Within ωB97M-V/SMD//B3LYP-D4 with no outer waters, [YCl(H2O)7]²⁺ dissolved in water (singlet complex with a dodecahedral structure) is found to have an Y–Cl Wiberg bond index of 0.62, a lowest Y–O(H2O) WBI of 0.29 and a maximum yttrium–water bond order (Wiberg) of 0.33.